First-principles data

At the PBEsol level, anatase-type zirconium dioxide (-2.25% uniaxial strain along [001]) shows a mean transverse strain of 0.725 %.
According to PBEsol, tetragonal HfSi₅N₈ (I4̄, No. 82) (-0.8% uniaxial strain along [001]) has a mean transverse strain of 0.272 %.
At the PBE level, hcp zinc (P6₃/mmc, No. 194) (-1% uniaxial strain along [0001]) shows a mean transverse strain of 0.062 %.
At the PBEsol level, tetragonal ZnCs₃Cl₅ (I4/mcm, No. 140) (+1.5% uniaxial strain along [110]) shows a mean transverse strain of -0.343 %.
According to PBE, tetragonal NbTaK₂O₆ (P4/mmm, No. 123) (+2.4% uniaxial strain along [001]) has a mean transverse strain of -0.362 %.
According to PBEsol, tetragonal Al₃CuNi₂ (P4mm, No. 99) (+1.6% uniaxial strain along [001]) has a mean transverse strain of -0.546 %.
According to PBE, tetragonal NiPt₂Fe (P4/mmm, No. 123) (-2.4% uniaxial strain along [001]) has a mean transverse strain of 0.837 %.
According to PBE, tetragonal PdPt₆Li (P4/mmm, No. 123) (-2% uniaxial strain along [001]) has a mean transverse strain of 0.772 %.
At the PBE+D3(BJ) level, Sn2PtSe6 (P-3m1) (-2.4% uniaxial strain along [11-20]) shows a mean transverse strain of 0.902 %.
At the PBE+D3(BJ) level, rhombohedral BiSb₃Te₆ (R3m, No. 160) (-2.4% uniaxial strain along [1-100]) shows a mean transverse strain of 0.808 %.
According to r2SCAN, trigonal Ge₂Si (P3m1, No. 156) (+1% uniaxial strain along [11-20]) has a mean transverse strain of -0.171 %.
At the r2SCAN level, rhombohedral CdK₄P₂ (R3̄m, No. 166) (-1.6% uniaxial strain along [11-20]) shows a mean transverse strain of 0.378 %.